DD-PBE0 on HSE06 geometries run on β-silicon nitride, aluminum substituting for silicon (Al_Si), charge 0, spin 1/2, about Cs symmetry, nucleus: Si with 4 N at 1.73 to 1.74 Å, 3.36 Å from the atom with the most spin, mean of 4 alike (remark: the isotropic part lacks core polarization) finished: ²⁹Si a_iso = 4.81 MHz, ²⁹Si anisotropic hyperfine parameter b (with A∥ = a + 2b) = -0.49 MHz
DD-PBE0 on HSE06 geometries run on diamond cubic silicon, pair made of a substitutional carbon atom and carbon at an interstitial site (C_Si–C_i), charge 0, spin 1, about D2d symmetry, nucleus: Si with 1 C at 1.90 Å and 3 Si at 2.35 to 2.43 Å, 1.9 Å from the atom with the most spin, mean of 4 alike (remark: the isotropic part lacks core polarization) finished: ²⁹Si a_iso = -43.0 MHz, ²⁹Si anisotropic hyperfine parameter b (with A∥ = a + 2b) = -2.98 MHz
PBEsol on HSE06 geometries run on 4H-silicon carbide, pair made of boron substituting for carbon and fluorine substituting for carbon (B_C–F_C), 4H polytype, charge +1, spin 1/2, on the quasi-cubic site of C and the quasi-cubic site of C, about C1 symmetry, nucleus: Si with 4 C at 1.87 to 1.90 Å, 3.12 Å from the atom with the most spin (remark: this charge is never the stable one; the isotropic part lacks core polarization) finished: ²⁹Si a_iso = -92.3 MHz, ²⁹Si anisotropic hyperfine parameter b (with A∥ = a + 2b) = -1.17 MHz
PBEsol on HSE06 geometries run on α-quartz SiO2 (space group P3221), As on Si's site next to F on O's site, charge +1, spin 1/2, about C1 symmetry, nucleus: Si with 4 O at 1.59 to 1.67 Å, 3.02 Å from the atom with the most spin (remark: this charge is never the stable one; the isotropic part lacks core polarization) finished: ²⁹Si a_iso = 4.60 MHz, ²⁹Si anisotropic hyperfine parameter b (with A∥ = a + 2b) = 0.33 MHz